First-principles data

1L TaOFCl (NbOI2 prototype) with alternating Cl and F bridges and Cl-bridged metal dimers, polar initial guess, then relaxed by DFT-PBEsol (remark: not checked against measurements; it has no polar well) -> lattice constant along the metal-oxygen chain axis 3.835 Å, cell length along the halogen-bridged axis 6.200 Å, thickness between the outermost atomic planes 3.86 Å, metal-metal distance alternation across the halogen bridges, long minus short 0.426 Å
NbOI2-type NbOBr2 monolayer, strain of +2% along the halogen-bridged axis, metal-oxygen chain lattice constant held, relaxed from polar initial positions by DFT (LDA) (remark: not checked against measurements; it has no polar well) -> lattice constant along the metal-oxygen chain axis 3.814 Å, cell length along the halogen-bridged axis 7.041 Å, thickness between the outermost atomic planes 4.12 Å, metal-metal distance alternation across the halogen bridges, long minus short 1.004 Å, 2D stress along the axis of the metal–oxygen chains, tensile taken as positive 0.01 N/m, 2D stress along the halogen-bridging direction, tension positive 1.30 N/m